Computed values

BEEF-vdW on rev-vdW-DF2 geometries predicts that an ordered monolayer of the alkyne C10H18 (R-C≡CH → RCC* + ½ H2, R = octyl) on bare Ni(111) (3.85 molecules per nm², 1 per cell) (remark: not checked against measurements; uncertain by about 0.2 μB) has a FM slab spin moment difference, coated minus uncoated of -1.2 μB per molecule.